compound & symmetry & case & method & result \\
\hline
Y$_3$ScO$_6$ & Ia$\bar{3}$ & temperature: 300, grain: 20 & Boltzmann equation in PET-MAD, on a structure that the potential relaxed and DFT didn't & mean LTC at 300 K (phonon Boltzmann equation, machine-learned force field) 8.21 W/(m·K); largest principal value of the lattice thermal conductivity tensor at 300 K (machine learning interatomic potential, phonon BTE) 8.21 W/(m·K); lattice contribution to the thermal conductivity at 300 K, minimized over direction (Boltzmann equation, ML interatomic potential) 8.21 W/(m·K); κ$_L$ anisotropy (max/min) at 300 K from the phonon BTE with an ML potential 1.00; mean lattice contribution to the thermal conductivity at 300 K with all elements monoisotopic (Boltzmann equation, machine-learnt potential) 8.21 W/(m·K); mean ratio of phonon linewidth to phonon frequency at 300 K from the Boltzmann equation with MLIP force constants 1.80 % \\
Cu$_2$MgSiSe$_4$ & I$\bar{4}$2m & - & r2SCAN, quasi-harmonic to first order & mean linear thermal expansion coefficient at 300 K from r2SCAN 9.0 ppm/°C; mean α$_L$ (r²SCAN, 300–1000 K) 9.7 ppm/°C; r2SCAN-calculated mean Grüneisen constant at 300 K 1.01; r2SCAN thermal pressure coefficient at 300 K 1.75 MPa/K; r2SCAN lattice thermal expansion coefficient (1/a)(da/dT) at 300 K 8.3 ppm/°C; α$_b$ (300 K, r2SCAN) 8.3 ppm/°C \\
HgTeO$_4$ & P2/c & - & HSEsol & theoretical minimum direct band gap 3.22 eV; theoretical fundamental gap including spin–orbit effects 2.61 eV; density 7.76 g/cm3; E$_{compound}$ − E$_{competing}$ phases -16 meV/atom \\
α-anhydrous beryllium sulfate & - & - & r2SCANh & optical permittivity ε$_{opt}$ 2.30; frequency of the lowest-lying optic mode at the zone centre 184 cm^-1; max. Gamma-point phonon frequency (incl. LO/TO splitting) 1293 cm^-1 \\
Mg2TiO2(BO3) & Pbam & - & r²SCAN & density 3.56 g/cm3; E$_{compound}$ − E$_{competing}$ phases 26 meV/atom; cohesive energy E$_c$ 6.14 eV/atom \\
rubidium hexatitanate (Rb$_2$Ti$_6$O$_{13}$) & C2/m & - & r2SCANh & theoretical minimum direct band gap 4.21 eV; theoretical fundamental gap including spin–orbit effects 4.07 eV; density 4.08 g/cm3; E$_{compound}$ − E$_{competing}$ phases -13 meV/atom \\
Ti$_2$W$_2$C$_3$ & C2/m & - & Eliashberg theory (on r2SCAN's linear response, with PBEsol's spin-orbit correction) & electron–phonon coupling constant times mean square phonon energy (r2SCAN, including any spin–orbit correction) 769 meV²; Allen-Dynes logarithmic average frequency ω$_{ln}$ (r2SCAN, any SOC correction included) 27.2 meV \\
ZnGa$_3$ON$_3$ & Pmn2$_1$ & - & r²SCAN & shear modulus G 93 GPa; Young's modulus (Y) 238 GPa \\